Calculated properties

- rock salt HfC (Fm-3m, cubic): revPBE+D3 formation energy per atom -1.01 eV atom⁻¹ [experiment: formation enthalpy -230.1 kJ/mol (298 K)]
- perovskite HoCoO₃: DFT-PBE formation energy per atom -2.30 eV atom⁻¹
- L12 Fe3Pt (Pm-3m): MACE-MPA-0 (a learned potential that was trained on PBE), at its own relaxed structure and not DFT's formation energy per atom -0.07 eV atom⁻¹
- hexagonal perovskite Ba₅Ta₄O₁₅: r²SCAN+D4 formation energy per atom -3.36 eV atom⁻¹